formula	symmetry	method	result
NiCu₆Ga	I4/mmm	r2SCAN	shear modulus 52.3 GPa; Young modulus 142 GPa; Poisson ratio (ν) 0.36; ρ 9.13 g/cm³; inverse volume compressibility 165 GPa; elastic anisotropy (universal index) 2.6
Na₂CdSn	P6₃/mmc	r2SCAN	elastic modulus c11 74.6 GPa; elastic modulus c12 20.3 GPa; elastic modulus c13 6.8 GPa; elastic modulus c33 41.2 GPa; elastic modulus c44 14.4 GPa
InCrTe₂	R3̄m	r²SCAN+rVV10	abs(C_Q) for Cr 3.36 MHz; highest-frequency Cr NQR line 1.68 MHz; V_zz(Te) 5.81 ×10²¹ V/m²; (V_xx − V_yy)/V_zz at the Te site 0.00
CoInTaS₃	P2₁/m	r2SCAN	B/G ratio 1.58; P-wave velocity V_P 3.44 km/s; v_t 2.01 km/s; average acoustic velocity 2.23 km/s; Θ_D 244 K; minimum lattice thermal conductivity κ_min 0.56 W/m·K
Ti₄C₂AsS	P6̄m2	r2SCAN	colour parameter L* 75; a* value 2; CIELAB yellow-blue coordinate b* 8; CIELAB chroma C* 8
ordered Ba₀.₂₅Sr₀.₇₅Mg	P4/mmm	r2SCAN	V_zz(Ba) -3.42 ×10²¹ V/m²; (V_xx − V_yy)/V_zz at the Ba site 0.00; abs(C_Q) for Ba 19.5 MHz; highest-frequency Ba NQR line 9.77 MHz
C₁₂H₂₄Br₂CaN₆O₇	C2	r²SCAN+rVV10	m_e* (DOS) 2.3 mₑ; N_C (300 K) 8.9e+19 cm^-3; energy separation between the two lowest conduction bands 0.02 eV; effective mass of holes 4.2 mₑ; density-of-states mass m_d* for holes 9.5 mₑ; effective DOS N_v (T = 300 K) 7.4e+20 cm^-3
Ba₂SiSe₂S₂	P2₁/m	r²SCAN+rVV10	shear modulus 16.0 GPa; Young modulus 41.2 GPa; Poisson ratio (ν) 0.28; ρ 4.44 g/cm³; inverse volume compressibility 30.4 GPa; elastic anisotropy (universal index) 2.1
NiPt3Ge	Pnma	r2SCAN	volume per atom 14.5 Å³ per atom
C₁₈H₁₄Te	C2/c	r²SCAN+rVV10	V_zz(Te) -104 ×10²¹ V/m²; (V_xx − V_yy)/V_zz at the Te site 0.49
Co₂NiSi	Fm3̄m	r2SCAN	shortest Co–Ni bond length 2.40 angstrom; shortest Co–Si bond length 2.40 angstrom
Tl4ErY3S8	R-3m	r²SCAN+rVV10	valence-band separation E_v1 − E_v2 0.83 eV
TiRuIr₆	P4/mmm	r2SCAN	spectral position of the reflectivity minimum 610 nm; reflectance at the dip 64 %
Fe₂Pd₂Au	C2/m	r2SCAN	average Bader volume of Fe 10.9 Å³; average Bader volume of Pd 16.2 Å³; average Bader volume of Au 18.7 Å³
Ca₃Sn₂N₂	I4/mmm	r2SCAN	ρλ product along the least favorable axis 66.1 ×10⁻¹⁶ Ω m²
LaAg₄Al₈	I4/mmm	r2SCAN	V_zz(La) 1.72 ×10²¹ V/m²; (V_xx − V_yy)/V_zz at the La site 0.00; abs(C_Q) for La 8.57 MHz; highest-frequency La NQR line 1.84 MHz; V_zz(Ag) 2.06 ×10²¹ V/m²; (V_xx − V_yy)/V_zz at the Ag site 0.96
silver sulfide	P2₁2₁2₁	r2SCAN	σ_abs/V for a small spherical nanoparticle in water at λ = 400–700 nm 7.0 μm²/μm³; σ_abs/V for a small spherical nanoparticle in water at λ = 700–1350 nm 2.0 μm²/μm³
CsTlF₂	C2/m	r²SCAN shifted to the HSE06 gap	principal index of refraction at λ = 589 nm with vibration direction 44° from c 1.77; index of refraction along b at a wavelength of 589 nm 1.78; index of refraction at 589 nm along a principal axis tilted 16° from a 1.79
Ti5Ru6Al	Immm	r2SCAN	colour parameter L* 81; a* value -1; CIELAB yellow-blue coordinate b* -1; CIELAB chroma C* 2
LaBiO₃	P2₁/m	r²SCAN shifted to the HSE06 gap	energy at which direct absorption first reaches 1 per micrometre 4.21 eV; calculated offset of the absorption onset above the band gap 0.19 eV; energy at which direct absorption first reaches 10 per micrometre 4.30 eV; linear absorption coefficient (direct transitions, 589 nm) 0.00 per μm; ideal solar cell efficiency for a 0.5 μm thick absorber with direct absorption only 0.0 %
NaPuAs₂O₇	P1	r²SCAN shifted to the HSE06 gap	n(0) 1.83; high-frequency relative permittivity 3.34; refractive index at a wavelength of 589 nm 1.86; birefringence in the long-wavelength limit 0.265; birefringence at a wavelength of 589 nm 0.293; Abbe no. 29
CaPd₆Ga₄	P6̄m2	r2SCAN	formation energy from the elements -0.76 eV per atom
Ta₂OsB₂	P4/mnc	r2SCAN	D(E_F) 0.38 per eV per atom
BaP₅	P2₁/m	r²SCAN+rVV10	formation energy from the elements -0.51 eV per atom